Calculated properties

La at the Ti position (La_Ti) (6-fold site) in ε-titanium(II) oxide (1 of 18 replaced) was studied in r2SCAN (remark: doubtful: it includes the strain energy of another functional's geometry), where its substitution energy equals 2.40 eV.